Compound; Theory; Remark; Result
Si0.79Ca0.21O1.049N0.494 glass; r²SCAN+rVV10; a learned potential made the glass; "specific heat capacity in the harmonic approximation at 500 K 0.932 J/g·K; specific heat capacity in the harmonic approximation at 600 K 0.991 J/g·K"
amorphous Ti48Ta25Ge20Nb7 oxide; r²SCAN+rVV10; a learned potential made the glass; "specific heat capacity in the harmonic approximation at 100 K 0.182 J/g·K; specific heat capacity in the harmonic approximation at 150 K 0.279 J/g·K; specific heat capacity in the harmonic approximation at 200 K 0.356 J/g·K; specific heat capacity in the harmonic approximation at 250 K 0.415 J/g·K; specific heat capacity in the harmonic approximation at 300 K 0.460 J/g·K; specific heat capacity in the harmonic approximation at 400 K 0.520 J/g·K"